HSE06 run on cubic CsCu3Ge4Si3S12 (P-43n) finished: calculated band gap = 3.09 eV
HSE06 run on PdSnF8 (P-1) finished: calculated band gap = 3.52 eV
optB86b-vdW run on monoclinic Ga6GeIO13F3 (Cm) finished: calculated band gap = 0.17 eV
HSE06 run on orthorhombic NaGe2SiP3 (Pmc21) finished: calculated band gap = 2.10 eV
HSE06 run on ZrO(OH)2 (P21/c) finished: calculated band gap = 6.02 eV
r²SCAN run on Bi2Sb3As3O12 (P-1) finished: calculated band gap = 3.49 eV
HSE06 run on monoclinic BaZn(PO4)F (P21/c) finished: calculated band gap = 6.14 eV
HSE06 run on vaterite-type yttrium orthoborate (C2/c) finished: calculated band gap = 7.19 eV
HSE06 run on trigonal CsZr2As3 (P-3m1) finished: calculated band gap = 0.00 eV
r2SCAN+rVV10 run on triclinic Fe4SnSe9 (P-1) finished: calculated band gap = 0.68 eV
HSE06 run on triclinic Zr2Si2Te3Se4 (P-1) finished: calculated band gap = 0.63 eV
HSE06 run on monoclinic KSiF5 (Cm) finished: calculated band gap = 7.93 eV
HSE06 run on orthorhombic Cd2HfO4 (Pbam) finished: calculated band gap = 2.93 eV
HSE06 run on monoclinic CuV3O9 (C2/c) finished: calculated band gap = 2.24 eV
HSE06 run on Nb4O5 (P42/nmc) finished: calculated band gap = 0.87 eV
HSE06 run on trigonal Li2CaTiO4 (P3121) finished: calculated band gap = 6.15 eV
HSE06 run on tetragonal Ba4GeTe2 (I-42d) finished: calculated band gap = 1.02 eV
r²SCAN run on Ca2Ni7Rh3 (P6/mmm) finished: calculated band gap = 0.00 eV
HSE06 run on tetragonal Li16BaLa7Al7SiO32 (I-4) finished: calculated band gap = 6.43 eV
DD-RSH-CAM with spin-orbit coupling run on ilmenite magnesium metastannate finished: calculated band gap = 6.03 eV; vs experiment: MgSnO3 (phase not stated): optical gap 3.38 eV (film, direct allowed, spray-deposited from 1:1 Mg:Sn solution, annealed at 500 C, Tauc plot)
r2SCANh run on monoclinic HgTi15O32 (C2/m), spin-unpolarized finished: calculated band gap = 1.42 eV
HSE06 run on trigonal Li2HoYTe4 (P3m1) (remark: 4f levels left out) finished: calculated band gap = 1.98 eV
r²SCAN run on monoclinic Na5Ca7Co4N12 (C2) finished: calculated band gap = 0.00 eV
r²SCAN run on ZnIn2GeN4 (I-42m) finished: calculated band gap = 0.77 eV
HSE06 run on hexagonal BaSr3Mn2Ti2O12 (P63/mmc) finished: calculated band gap = 3.55 eV
HSE06 run on monoclinic Mg4W3TeO16 (P2) finished: calculated band gap = 4.61 eV
r2SCAN+rVV10 run on tetragonal NaPaF6 (P42/m) finished: calculated band gap = 4.65 eV
r²SCAN run on rhombohedral Ca3Cu2 (R-3) finished: calculated band gap = 0.00 eV
r2SCAN+rVV10 run on orthorhombic chromic anhydride (CrO3) (Ama2) finished: calculated band gap = 2.25 eV; vs experiment: band gap 2.0 eV
SCAN run on triclinic YHf5Zr10O29Cl (P1) finished: calculated band gap = 1.07 eV
HSE06 run on orthorhombic BaSiSe2S (Pnma) finished: calculated band gap = 2.83 eV
HSE06 run on triclinic diarsenic triselenide (As2Se3) (P-1) finished: calculated band gap = 1.95 eV; vs experiment: As2Se3 (phase not stated): optical gap 1.78 eV (single crystal, 298 K, photon energy where absorption coefficient is 100 cm-1)